r²SCAN run on TiCu3Se4 in P-43m finished: mean voltage with Li down to 0.05 V = 1.56 V, capacity for Li down to 0.05 V = 387 mAh/g, change of volume with Li down to 0.05 V = 49 %